HSE06 hybrid DFT gives Ge₇SbSi₁₆ (Pm, no. 6) (intermediate pair configuration) (remark: doubtful: it includes the strain energy of another functional's geometry) a pair interaction energy (negative = attractive) of 0.190 eV.
MS-PBEl gives Nb₄TaSr₂CO₈ (C2, no. 5) (pair in the far arrangement) (remark: doubtful: it includes the strain energy of another functional's geometry) a pair interaction energy (negative = attractive) of 0.193 eV.